Simulation summary

We ran DFT-HSE06 on a defect pair of an interstitial lithium atom and tin replacing silicon in α-quartz SiO2 (lowest-energy configuration for each charge state) (remark: the supercell may bias an open shell's anisotropy; not checked against measurements) and found that its lowest eigenvalue of the elastic dipole tensor in charge state 0 (positive for lattice expansion) is 3.0 eV, its median of the three elastic dipole tensor eigenvalues for the defect with charge 0 (positive when the crystal tends to expand) is 6.3 eV and its largest eigenvalue of the defect force-dipole tensor at charge 0 (positive when the defect expands the lattice) is 11.9 eV.
When a Ga DB (N_3 back-bonds) with added F near the Si3N4/GaN(1-100) interface (at a depth of 0.6 Å in the GaN from interface 1) is calculated with HISS (remark: one site in one model; a metastable level in HSE06; a lower structure may be missing; the passivant also bonds to other atoms; involves a charge at which the stack's own anions bond to each other; the carrier is trapped on other atoms nearby; the same calculation in HSE06 missed its lab check), the +2/+1 CTL relative to the GaN VBM is 0.82 eV.
We ran r2SCAN+rVV10 on tetragonal SrTiO3(001) (TiO2 termination), clean at the outset, after O→Br exchange of 5.0 O per nm² with 2 Br per O removed (A = 1.21 nm² per surface cell) (remark: a rebuilt layer, which a real surface needn't reach; from a provisional projection) and found that its mean bromine–titanium ICOHP for newly added bromine bonded to 2 strontium and 1 titanium is -2.45 eV, its mean ICOBI bond order per Br–Ti bond for added Br bonded to 2 Sr and 1 Ti is 0.48, its mean ICOHP(Br–Sr) for added Br with 2 Sr and 1 Ti neighbours is -0.92 eV and its ICOBI Br–Sr bond order averaged over added Br with 2 Sr and 1 Ti neighbors is 0.12.
When a defect pair of silicon replacing gallium and lithium replacing gallium in GaN (charge +1, spin 1, about C1 symmetry, nucleus: Ga with 4 N at 1.92 to 1.95 Å, 1.95 Å from the atom with the most spin) is calculated with PBEsol on HSE06 geometries, the ⁶⁹Ga quadrupole coupling constant is 9.06 MHz and the Voronoi spin population of the atom is -0.002 electrons.
We ran DFT-r2SCAN on vanadium (V, which isn't a vacancy) on Zn's site in wurtzite ZnO in P63mc (net spin 1 μB at charge +2 and 2 μB at charge +1) (remark: from an extrapolated curve; such values missed their lab check) and found that its reorganization energy in charge state +1, from the optimized geometry of charge state +2 is 0.91 eV and its S (q = +1, from the q = +2 geometry) is 17.
When HfS2 (P-3m1) with Cl on 2.08% of the S sites (6.2×10²⁰ cm⁻³) (bulk layered crystal, periodic array of neutral dopants, at the undoped r2SCAN+rVV10 lattice, no spin-orbit coupling) is calculated with TASK on r2SCAN+rVV10 geometries (remark: not checked against measurements), the number of conduction electrons per impurity atom is 1.
We ran TASK on r2SCAN geometries on titanium-doped Ga2O3 in the α (R-3c) phase (Ti on 6.25% of Ga sites, 2.6×10²¹ Ti atoms per cm³) (periodic array of neutral dopants, undoped r2SCAN lattice, site symmetry 1, no SOC) (remark: not checked against measurements; another form is close in energy, and other methods may prefer it) and found that its calculated band centre of the majority-spin Ti d impurity band in the band gap above the VBM is 4.26 eV, its calculated E_min(Ti d, majority spin, gap) − E_VBM is 4.25 eV, its calculated upper edge of the majority-spin Ti d in-gap level relative to the VBM is 4.27 eV, its occupation of the Ti d level in the gap, majority spin is 100 % and its share on Ti of the majority-spin Ti d level in the gap is 88 %.
When a defect pair of an interstitial hydrogen atom and zinc replacing aluminum in corundum (Al2O3) (charge +2, spin 1, about C1 symmetry, nucleus: Al with 6 O at 1.82 to 2.00 Å, 3.25 Å from the atom with the most spin) is calculated with DFT-HSE06 (remark: the isotropic part lacks core polarization), the a_iso(²⁷Al) is -12.9 MHz and the ²⁷Al anisotropic hyperfine constant b (A∥ = a + 2b) is 0.58 MHz.
When a defect pair of a missing oxygen atom and silicon replacing indium in bixbyite In2O3 in Ia-3, no. 206 (charge +3, C1 symmetry, local vibrational mode: the highest of 4) is calculated with DFT-r2SCAN, the fractional contribution of the defect's silicon atom to the kinetic energy of the mode is 0.43, the kinetic energy distribution (KED) fraction for the more strongly contributing of 2 O atoms located 1.66 Å from the defect Si is 0.35, the fraction of the mode's kinetic energy on an O atom 1.66 Å from the defect's Si (smaller fraction of 2 such atoms) is 0.19 and the vibration angle of the defect's Si atom from a ⟨110⟩ direction is 2 °.
When the surface reaction CNH_ads → CN_ads + H_ads on single-crystal Pt(111) is calculated with harmonic transition-state theory on RPBE//rev-vdW-DF2, the log10 kf(200 °C) in s⁻¹ is -0.4, the log10 kf(300 °C) in s⁻¹ is 1.8, the log10 kf(400 °C) in s⁻¹ is 3.4 and the log10 of the reverse rate coefficient in s⁻¹ per surface site at 300 °C, for unit coverages of the reacting species is 7.5.
We ran DFT-r2SCAN on osmium diffusion by exchange with a vacancy in TaN in P-62m, no. 189 (Ta-site substitutional–vacancy pair, vacancy also on the Ta site) (remark: not checked against measurements; activation energies built on it missed their lab check) and found that its energy barrier for migration parallel to [001] is 3.64 eV, its upper bound on the barrier to 3D long-range migration, Em is 5.10 eV and its highest transition-state energy among the impurity hops, referenced to the ground-state impurity–vacancy complex is 2.29 eV.
When a Rh(110)/m-HfO2(001) (P21/c)/Rh(110) capacitor under short-circuit boundary conditions (8-cation-plane film at the polar phase's lattice, twofold axis a ∥ the polar phase's long axis, fcc Rh strained to fit the film, abrupt single-domain) is calculated with RPBE on r2SCAN+rVV10 geometries (remark: not checked against measurements), the ΔE vs. the same capacitor with a polar film is -104 meV per formula unit and the part of the energy relative to the polar capacitor that comes from the two interfaces and the field is -0.27 J/m^2.
When a Ga atom (bonded to 4 O; 3.79 Å from the defect) at an O vacancy holding two H (charge +2; as one H on metal and a hydroxyl; the missing O was bonded to 2 Ga and 1 Zn; nearest metals Ga at 1.9 Å, Ga at 1.9 Å, Ga at 3.5 Å, Zn at 3.8 Å and Ga at 3.8 Å) in amorphous Ga-Zn oxide (Ga:Zn = 1:1) is calculated with HSE06 on r2SCAN geometries (remark: such values missed their lab check; a learned potential made the glass; includes a lasting rearrangement of the glass), the C_Q (e²qQ/h) of ⁷¹Ga is -15.2 MHz.
We ran r2SCAN+rVV10 on a surface Hf atom (bonded to 3 O, 4 F and H; 2.7 Å below the adsorbate-free surface's top heavy atom) beside intact adsorbed Si2H6 on amorphous HfO2 with 6.7 F per nm² (coverage 0.84 per nm²) (remark: one small patch, and a learned potential made the glass; the surface is metastable, as it has a lower form) and found that its smallest bond length d(Hf–O) is 1.97 Å, its longest Hf-O bond distance is 2.03 Å, its smallest bond length d(Hf–F) is 2.18 Å, its longest Hf-F bond distance is 2.52 Å and its r(Hf-H) is 2.27 Å.
We ran DFT-r2SCAN on IrSi in Pnma (MnP-type structure, axes b < a < c, in tension along [100], other stresses relaxed) and found that its σ_true at 6.2% tensile strain is 17.7 GPa and its σ_true at 7.5% tensile strain is 14.6 GPa.
We ran DFT-r2SCAN on nitrogen replacing oxygen in zircon-type ZrSiO4 (overall spin moment 1 μB when the defect charge is 0, 0 μB when it is -1) (remark: from an extrapolated curve; such barriers missed their lab check, and real ones can be far lower) and found that its classical hole capture barrier at charge -1 from the configuration coordinate diagram is 0.09 eV.